the reaction Rh(C2H4)2(acac)* → Rh(C2H4)(acac)* + C2H4* on Rh(111) precovered with 6.4 CH3 per nm², 1.57 nm² cell, acac: acetylacetonate / harmonic transition-state theory on rev-vdW-DF2 (remark: this method missed its lab check on clean surfaces' barriers; a lower path may have been missed; DFT didn't follow the whole path; may be too fast, as any rise to the separated fragments isn't counted) / log10 kf(200 °C) in s⁻¹ -2.1 / log10 kf(300 °C) in s⁻¹ 0.2 / log10 kf(400 °C) in s⁻¹ 1.9 / decadic logarithm of the reactive sticking coefficient at 300 °C in the absence of blocking by the layer -10.4
reaction Ru(PhEt)(chd)* → Ru(PhEt)* + chd* on Ru(10-15) precovered with 11.8 H per nm², 1.69 nm² cell, PhEt: ethylbenzene, chd: 1,3-cyclohexadiene / harmonic transition-state theory on optB88-vdW//rev-vdW-DF2 (remark: the same calculation in rev-vdW-DF2 missed its lab check on clean surfaces' barriers; an adsorbate's ring lies on the surface, and has nearly left its metal; the barrier may be far too high, as the top wasn't joined to the reactant; no saddle, as the path falls straight to the products; may be too fast, as any rise to the separated fragments isn't counted) / log10 kf(200 °C) in s⁻¹ 6.2 / log10 kf(300 °C) in s⁻¹ 7.5 / log10 kf(400 °C) in s⁻¹ 8.4
conversion of adsorbed CH₃CH₂OH to adsorbed CH₃CHOH plus adsorbed hydrogen on Ir(111) covered beforehand by 1.9 hfac per nm², 1.61 nm² cell, hfac: hexafluoroacetylacetonate / harmonic transition-state theory on rev-vdW-DF2 (remark: this method missed its lab check on clean surfaces' barriers; the barrier may be too high, as the path starts above the reactants' lowest state) / log10 kf(200 °C) in s⁻¹ 3.7 / log10 kf(300 °C) in s⁻¹ 5.4 / log10 kf(400 °C) in s⁻¹ 6.6 / lg(k_rev/s⁻¹) at 300 °C, site-normalised, unit coverages 5.8
reaction MoCp(CO)2(NO)* → MoCp(CO)2* + NO* on Mo(321) precovered with 10.8 NH per nm², surface cell area 1.67 nm² / harmonic transition-state theory on RPBE//rev-vdW-DF2 (remark: the surface itself rearranges; an adsorbed state may be short-lived; it may split as it lands; the barrier may be far too high, as the path may not begin at the reactant's lowest pose; only an estimate, as no saddle converged; may be too fast, as any rise to the separated fragments isn't counted) / log10 kf(200 °C) in s⁻¹ -14.6 / log10 kf(300 °C) in s⁻¹ -10.4 / log10 kf(400 °C) in s⁻¹ -7.3
the reaction Al(iPr-amd)(C2H5)2* → Al(C2H5)2* + iPr-amd* on Al-terminated NiAl(100), iPr-amd: N,N'-diisopropylacetamidinate / harmonic transition-state theory on RPBE//rev-vdW-DF2 (remark: a bond is so stretched that an adsorbate may be little more than its pieces; the reactant is unbound in this method, so this means little) / log10 kf(200 °C) in s⁻¹ 10.3 / log10 kf(300 °C) in s⁻¹ 10.8 / log10 kf(400 °C) in s⁻¹ 11.2